Computed values

tetragonal Cs2SiH2Br4 [I4/mmm, tetragonal] | G0W0 from r2SCAN | calculated difference between the direct and fundamental G0W0 band gaps without excitonic effects: 0.08 eV
monoclinic Eu2H2(BH4)Cl [Cm, monoclinic] | r2SCAN | ΔE_f: -0.86 eV atom⁻¹